| crystal | space group | theory | shear modulus [GPa] | Young's modulus [GPa] |
|---|---|---|---|---|
| SnLa₄O₄Cl₂ | No. 139 | r²SCAN+rVV10 | 37 | 94 |
| BiSbO₃ | No. 33 | r2SCAN | 24 | 55 |
| Ag₂₃HgAs₇O₃₂S | No. 5 | r2SCAN | 9 | 27 |
| Ca5Bi3 | P63/mcm | r²SCAN+rVV10 | 26 | 64 |
| BiTa₄ | No. 129 | r2SCAN | 26 | 71 |
| Ni2Cu2Zn3Ge | Pmmn | r²SCAN+rVV10 | 55 | 147 |
| WTa₄Si₃ | No. 140 | r2SCAN | 131 | 332 |
| RuCo₂ScB₂ | No. 65 | r2SCAN | 127 | 321 |